First-principles data

Ti2N [P42/mnm], B trapped at a vacancy of N, B next to 6 Ti
functional: PBEsol on rescaled r2SCAN geometries
remark: not checked against measurements
ZPE-uncorrected E_bind(B_i–vacancy) with attraction taken as positive: 1.85 eV
vacancy trap binding energy for the boron interstitial (attraction positive, r2SCAN ZPVE included): 1.85 eV

tungsten mononitride (WN) [No. 221], B at a vacancy trap on the W sublattice, B next to 3 N
functional: DFT (r2SCAN)
remark: not checked against measurements
ZPE-uncorrected E_bind(B_i–vacancy) with attraction taken as positive: 0.90 eV
ZPE-corrected binding energy of interstitial boron to the vacancy (positive for attraction): 0.90 eV

iridium(IV) oxide (IrO2) [No. 136], B at a vacancy trap on the O sublattice, B next to 3 O, host Ir displaced off the lattice sites
functional: DFT (r2SCAN)
remark: not checked against measurements
ZPE-uncorrected E_bind(B_i–vacancy) with attraction taken as positive: 0.59 eV
ZPE-corrected binding energy of interstitial boron to the vacancy (positive for attraction): 0.61 eV

molybdenum hemicarbide (Mo2C) [No. 60], B at a vacancy trap on the Mo sublattice, B next to 1 C and 4 Mo
functional: PBEsol on rescaled r2SCAN geometries
remark: not checked against measurements
ZPE-uncorrected E_bind(B_i–vacancy) with attraction taken as positive: 0.94 eV
vacancy trap binding energy for the boron interstitial (attraction positive, r2SCAN ZPVE included): 0.96 eV